* c-elemental silicon, V(Si)–Se(Si) pair, charge -1, spin 1/2, about Cs symmetry, nucleus: Si with 4 Si at 2.37 to 2.43 Å, 2.43 Å from the atom with the most spin, mean of 2 alike: r2SCAN on HSE06 geometries (remark: sensitive to the k-mesh; rough, as it's sensitive to the k-mesh; the isotropic part lacks core polarization) isotropic ²⁹Si hyperfine coupling a -54.2 MHz, axial ²⁹Si hyperfine coupling b (A∥ = a + 2b) -5.81 MHz